Compound & Symmetry & Case & Method & Result \\
\hline
wurtzite AlN & P63mc & S on N's site next to Zr on Al's site, charge 0, spin 1, about C3v symmetry, nucleus: Al with 4 N at 1.87 to 1.96 Å, 2.76 Å from the atom with the most spin, mean of 3 alike & HSE06 & ²⁷Al CQ -4.08 MHz; EFG asymmetry parameter η 0.69; net spin within the atom's Voronoi cell 0.049 electrons; net p-electron spin within the atom's projector augmented-wave sphere 0.002 electrons; d-orbital spin population in the atom's PAW sphere 0.011 electrons \\
alpha-aluminum(III) oxide & - & nearest-neighbor La_Al–Ge_Al pair, charge +2, spin 1/2, about C1 symmetry, nucleus: Al with 6 O at 1.78 to 2.24 Å, 2.24 Å from the atom with the most spin & r²SCAN on HSE06 geometries & ²⁷Al CQ -8.11 MHz; net spin within the atom's Voronoi cell -0.004 electrons \\